Calculated properties

According to HSE06+D3(BJ), an S vacancy near the interface of amorphous Al2O3 on monolayer MoS2 (1.5 Å into the monolayer MoS2 from interface 1, at a site bonded to 3 Mo) (remark: one site in one model; a broken-symmetry spin state; this method missed its lab check) has a (0/-1) charge transition level above the VBM of monolayer MoS₂ of 1.40 eV, an EC − ε(0/-1) for monolayer MoS₂ of 0.72 eV, a 0/-1 CTL referenced to the VBM of amorphous Al₂O₃ of 1.93 eV, a trap depth below the conduction band of amorphous Al₂O₃, 0/-1 transition of 3.51 eV, a (-1/-2) charge transition level above the VBM of monolayer MoS₂ of 2.06 eV and an EC − ε(-1/-2) for monolayer MoS₂ of 0.06 eV.
At the HISS level, a (V_S + 2F) defect near the interface of amorphous HfO₂ with a MoS₂ monolayer (1.5 Å from interface 1 in monolayer MoS₂) (remark: one site in one model; one charge is only metastable; includes a wider rearrangement of the stack; the same calculation in HSE06 missed its lab check) shows a (+1/0) charge transition level above the VBM of monolayer MoS₂ of -0.78 eV.